Simulation summary

Task: estimate the r2SCAN+rVV10 with HSE06 band edges result for monolayer antimonene on ZrSiTe (remark: this method failed a lab check: a barrier's change between two contacts, against spectra).
Answer: electron barrier 1.42 eV and hole barrier 0.0479 eV

Q: What does r2SCAN+rVV10 give for a film of orthorhombic CuTe(001) on orthorhombic Bi2GeO5(110) (remark: this method failed a lab check: work of separation)?
A: The work of separation is 0.198 J/m².